Simulation summary

Formula; Space group; Case; Theory; Transverse speed of sound in a polycrystal [km/s]; Elastic Debye temperature [K]
Hg₄Te₃S; P4̄3m; -; DFT (PBE); 1.270; 131.2
ZrTiNi₂Sn₂; P4̄m2; -; PET-OMAD-S (machine-learned potential); 3.002; 380.6
Mg3ZnO4; P4/mmm; -0.8% biaxial strain in the (001) plane; DFT (PBEsol); 5.010; 784.0
B₂AsSb; P4̄m2; biaxial ε∥ = +1.2%, (001) plane; DFT (PBEsol); 4.194; 545.5
Cu₂AlGaSe₄; I4̄; -; DFT (PBEsol); 2.400; 287.9
rhombohedral Al4C3; R-3m; +1.6% uniaxial strain along [0001]; DFT (PBEsol); 6.164; 895.9
AlInSb2; P-4m2; -; DFT (PBEsol); 2.214; 231.8
In₂AlP₂As; I4̄m2; -; DFT (LDA); 2.775; 320.8
Be₃CdTe₄; P4̄3m; -; DFT (PBEsol); 2.280; 258.9
Cd₄SeS₃; P4̄3m; -; DFT (PBEsol); 1.839; 209.3
Zn₂SeS; P4̄m2; -; PET-OMAD-S (machine-learned potential); 2.517; 304.9
Li₄Zn₃CdAs₄; P4̄3m; -; PET-OMAD-S (machine-learned potential); 2.775; 350.6
SiGe₃O₈; Immm; -; DFT (PBEsol); 5.061; 803.5
Al₃Cu; Pm3̄m; -; DFT (PBEsol); 3.135; 426.4
In2PN; P-4m2; -; PET-OMAD-S (machine-learned potential); 2.634; 323.0
ZnCdSe₂; P4̄m2; -; DFT (PBEsol); 1.924; 219.5
Sc3TiN4; Pm-3m; -; DFT (PBEsol); 6.270; 936.2
Sr₄SeO₃; Pm3̄m; -; DFT (PBEsol); 3.108; 372.0
Co₃OsAl₄; Im3̄m; -; PET-OMAD-S (machine-learned potential); 3.862; 558.5
Cd4Se3S; Cm; -; DFT (PBEsol); 1.669; 185.9
Y3LuNi4Sb4; P-43m; -; PET-OMAD-S (machine-learned potential); 2.662; 322.4
AlBN₂; R3m; biaxial ε∥ = -0.8%, (0001) plane; DFT (PBEsol); 6.604; 1089
NbVFe₂Sb₂; P4̄m2; -; DFT (PBEsol); 2.883; 379.0
InAl₂As₂Sb; I4̄m2; -; DFT (PBEsol); 2.609; 289.5